Simulation summary

Task: estimate the PBEsol result for Mo2ZnC (P-6m2).
Answer: K$_0$ 218 GPa

Q: What does Stillinger-Weber (force field) give for orthorhombic ordered Zn$_{0.25}$Hg$_{0.75}$S (Amm2, no. 38) (fixed ZnHg$_3$Se$_4$ cell) (remark: without LO-TO splitting)?
A: The highest-frequency Γ mode without LO–TO splitting is 448 cm^-1.